Simulation summary

Task: estimate the r²SCAN+rVV10 result for H2 adsorbate on a fluorinated m-HfO2(-111) slab, 18.3 F atoms/nm² (molecular adsorption, coverage 0.76 nm⁻²) (remark: the surface is metastable, as it has a lower form).
Answer: shortest nonbonded distance from H of the adsorbed species to Hf of the substrate surface 3.15 Å and maximum adsorption-induced H–H bond length change 0.004 Å